[r²SCAN+rVV10] AgSi3As5 in P63mc: crystallographic density Dx = 4.76 g/cm^3, energy above the convex hull of competing phases = 128 meV per atom, E_coh = 3.63 eV per atom, N(EF) = 0.20 per eV per atom
[r²SCAN] MnAu6Zn in P21/m: crystallographic density Dx = 16.09 g/cm^3, energy above the convex hull of competing phases = 6 meV per atom, E_coh = 3.34 eV per atom, N(EF) = 0.25 per eV per atom
[r²SCAN+rVV10] SnRu2Se4 in P21/c: crystallographic density Dx = 7.57 g/cm^3, energy above the convex hull of competing phases = 67 meV per atom, E_coh = 4.39 eV per atom
[r²SCAN+rVV10] BiRuF7 in Pnnm: crystallographic density Dx = 5.92 g/cm^3, energy above the convex hull of competing phases = 21 meV per atom, E_coh = 3.96 eV per atom
[r²SCAN] CaTiNb2N5 in Cmcm: crystallographic density Dx = 5.57 g/cm^3, E_coh = 6.26 eV per atom, N(EF) = 0.145 per eV per atom
[r²SCAN] LaF in I4/mmm: crystallographic density Dx = 6.23 g/cm^3, energy above the convex hull of competing phases = 208 meV per atom, E_coh = 5.20 eV per atom, N(EF) = 0.24 per eV per atom
[r²SCAN] β-AgAlO2: crystallographic density Dx = 5.44 g/cm^3, E_coh = 5.13 eV per atom
[r²SCAN] MoMn3C in Pm-3m: crystallographic density Dx = 8.10 g/cm^3, energy above the convex hull of competing phases = 241 meV per atom, E_coh = 4.42 eV per atom, N(EF) = 0.49 per eV per atom
[r²SCAN] SrRhAl in Imma: crystallographic density Dx = 5.92 g/cm^3, energy above the convex hull of competing phases = 311 meV per atom, E_coh = 4.08 eV per atom, N(EF) = 0.52 per eV per atom
[r²SCAN+rVV10] Mn2Zn3Sb4 in R3m: crystallographic density Dx = 6.78 g/cm^3, energy above the convex hull of competing phases = 168 meV per atom, E_coh = 2.54 eV per atom, N(EF) = 0.34 per eV per atom
[r²SCAN] Pd6GaSb2 in P-62m: crystallographic density Dx = 10.65 g/cm^3, energy above the convex hull of competing phases = -22 meV per atom, E_coh = 4.15 eV per atom, N(EF) = 0.17 per eV per atom
[r²SCAN] CoGe3 in Cmce, no spin: crystallographic density Dx = 7.42 g/cm^3, E_coh = 4.00 eV per atom, N(EF) = 0.415 per eV per atom
[r²SCAN] Cu2Ru2O5 in P1: crystallographic density Dx = 7.09 g/cm^3, energy above the convex hull of competing phases = 75 meV per atom, E_coh = 4.73 eV per atom, N(EF) = 0.32 per eV per atom
[r²SCAN+rVV10] GaAl2MoTe6 in P-42m: crystallographic density Dx = 5.66 g/cm^3, energy above the convex hull of competing phases = 149 meV per atom, E_coh = 3.44 eV per atom
[r²SCAN] Hf2Ag3B3 in P-3m1: crystallographic density Dx = 10.76 g/cm^3, energy above the convex hull of competing phases = 47 meV per atom, E_coh = 5.56 eV per atom, N(EF) = 0.21 per eV per atom
[r²SCAN] SrNbO2 in I4/mmm: crystallographic density Dx = 5.80 g/cm^3, energy above the convex hull of competing phases = 68 meV per atom